Sr<sub>2</sub>Pt<sub>3</sub>Zn<sub>4</sub>Al (P-4m2, tetragonal) was studied in r²SCAN, where its permittivity at 633 nm (ε1) equals -11 and its permittivity at 633 nm (ε2) equals 16. Within r²SCAN+rVV10, AgPtTe<sub>4</sub> (P2/m, monoclinic) is found to have a permittivity at 633 nm (ε1) of -10 and a permittivity at 633 nm (ε2) of 27. U<sub>2</sub>RhC<sub>2</sub> (I4/mmm, tetragonal) was studied in r²SCAN, where its permittivity at 633 nm (ε1) equals 5.5 and its permittivity at 633 nm (ε2) equals 20. TiIrCuZn (F-43m, cubic) was studied in r²SCAN, where its permittivity at 633 nm (ε1) equals 9.9 and its permittivity at 633 nm (ε2) equals 24. Within r²SCAN, Sc11Ni4Al9 (Cmmm) is found to have a permittivity at 633 nm (ε1) of -0.41 and a permittivity at 633 nm (ε2) of 21. Within r²SCAN, La<sub>3</sub>NiIn<sub>5</sub> (P-62m, hexagonal) is found to have a permittivity at 633 nm (ε1) of 0.97 and a permittivity at 633 nm (ε2) of 26. LaIrSn3 (I4mm) was studied in r²SCAN, where its permittivity at 633 nm (ε1) equals 1.4 and its permittivity at 633 nm (ε2) equals 21. Within r²SCAN, Pd6PtAu5 (Immm) is found to have a permittivity at 633 nm (ε1) of -10 and a permittivity at 633 nm (ε2) of 17. Within r²SCAN, VFe<sub>2</sub>Zn (Fm-3m, cubic) is found to have a permittivity at 633 nm (ε1) of 9.1 and a permittivity at 633 nm (ε2) of 23. ordered Sr<sub>0.5</sub>Ca<sub>0.5</sub>MgBi<sub>2</sub> (I4mm, tetragonal) was studied in r²SCAN+rVV10, where its permittivity at 633 nm (ε1) equals 9.4 and its permittivity at 633 nm (ε2) equals 4.4. ZrFe2P2 (P-3m1) was studied in r²SCAN, where its permittivity at 633 nm (ε1) equals 2.0 and its permittivity at 633 nm (ε2) equals 15. Within r²SCAN+rVV10, CaY<sub>2</sub>O<sub>2</sub> (I4/mmm, tetragonal) is found to have a permittivity at 633 nm (ε1) of -1.7 and a permittivity at 633 nm (ε2) of 5.1.